{"compound": "Pb2ZrTiO6", "space_group": "P4mm", "method": "r²SCANh", "theoretical least direct gap [eV]": 4.02, "theoretical band gap with spin-orbit coupling [eV]": 3.23, "density [g/cm³]": 7.88, "energy above competing phases [meV/atom]": 24}
{"compound": "SrSn3S4", "space_group": "R-3m", "method": "HSEsol", "theoretical least direct gap [eV]": 0.43, "theoretical band gap with spin-orbit coupling [eV]": 0.39, "density [g/cm³]": 4.80, "energy above competing phases [meV/atom]": 104}
{"compound": "Ba5Sb3O", "space_group": "I4/mcm", "method": "HSE06", "theoretical least direct gap [eV]": 0.59}
{"compound": "β-SrCN2", "space_group": "R-3m", "method": "HSE06", "theoretical least direct gap [eV]": 5.34, "density [g/cm³]": 3.07, "energy above competing phases [meV/atom]": -407}
{"compound": "AlS", "space_group": "P63/mmc", "method": "r²SCAN+rVV10", "theoretical least direct gap [eV]": 2.69}
{"compound": "Ga4GeAs2Te", "space_group": "I-42m", "method": "HSE06", "theoretical least direct gap [eV]": 1.00}
{"compound": "Sb2TeSe2", "space_group": "R3m", "method": "HSE06", "theoretical least direct gap [eV]": 0.64}
{"compound": "PbBiO2I", "space_group": "I4mm", "method": "HSE06", "theoretical least direct gap [eV]": 3.09}
{"compound": "Ca3MoO6", "space_group": "P2_1/c", "method": "HSE06", "theoretical least direct gap [eV]": 4.00, "theoretical band gap with spin-orbit coupling [eV]": 3.80}
{"compound": "wolframite InTaO4", "method": "HSE06", "theoretical least direct gap [eV]": 5.53, "density [g/cm³]": 8.25, "energy above competing phases [meV/atom]": -54}
{"compound": "HfAsH", "space_group": "P-6m2", "method": "HSE06", "theoretical least direct gap [eV]": 0.25}
{"compound": "TlAs3O8", "space_group": "P-3", "method": "HSE06", "theoretical least direct gap [eV]": 4.94, "theoretical band gap with spin-orbit coupling [eV]": 3.92, "density [g/cm³]": 5.08, "energy above competing phases [meV/atom]": -2}
{"compound": "Bi3SbTe6", "space_group": "P2_1/m", "method": "HSE06", "theoretical least direct gap [eV]": 1.01}
{"compound": "SnTe", "space_group": "Pnma", "expt.": "SnTe (Fm-3m): density = 6.15 g/cm³ (solid at the melting point); SnTe (NaCl type, Fm-3m): band gap = 0.18 eV (300 K)", "method": "HSE06+D3", "theoretical least direct gap [eV]": 0.79, "density [g/cm³]": 6.92, "energy above competing phases [meV/atom]": 6}
{"compound": "CdZn4Se4S", "space_group": "Imm2", "method": "HSE06", "theoretical least direct gap [eV]": 2.36, "theoretical band gap with spin-orbit coupling [eV]": 2.24}
{"compound": "BaCdS2", "space_group": "Pnma", "method": "HSE06", "theoretical least direct gap [eV]": 2.66, "theoretical band gap with spin-orbit coupling [eV]": 2.66}
{"compound": "BaCaHf2O6", "space_group": "I4mm", "method": "HSE06", "theoretical least direct gap [eV]": 5.32}
{"compound": "Mg3MoO6", "space_group": "R3", "method": "HSE06", "theoretical least direct gap [eV]": 4.02, "theoretical band gap with spin-orbit coupling [eV]": 3.83}
{"compound": "wurtzite-stannite Cu2FeSiSe4", "method": "HSE06", "theoretical least direct gap [eV]": 2.14}
{"compound": "Cd3BeSe4", "space_group": "P-43m", "method": "HSE06", "theoretical least direct gap [eV]": 2.07, "theoretical band gap with spin-orbit coupling [eV]": 1.94}
{"compound": "wolframite-type ScTaO4", "space_group": "P2/c", "method": "r²SCANh", "theoretical least direct gap [eV]": 5.59, "theoretical band gap with spin-orbit coupling [eV]": 5.58, "density [g/cm³]": 6.93, "energy above competing phases [meV/atom]": -76}
{"compound": "SmI3·9H2O", "space_group": "Pmmn", "method": "HSE06+D3", "remark": "4f levels left out", "theoretical least direct gap [eV]": 5.41}
{"compound": "TaO(AsO4)", "space_group": "Pnma", "method": "HSE06", "theoretical least direct gap [eV]": 4.78, "theoretical band gap with spin-orbit coupling [eV]": 4.72, "density [g/cm³]": 5.06, "energy above competing phases [meV/atom]": -78}
{"compound": "LaBiO3", "space_group": "R3c", "method": "r²SCANh", "theoretical least direct gap [eV]": 4.55, "theoretical band gap with spin-orbit coupling [eV]": 3.98, "density [g/cm³]": 7.67, "energy above competing phases [meV/atom]": 91}